[r2SCAN meta-GGA] HfZrSi2O8 (I-4m2): calculated band gap = 5.25 eV
[DFT (PBE)] rock-salt SrO (Fm-3m), (001) surface, 7.8 Å film: surface energy = 0.51 J/m2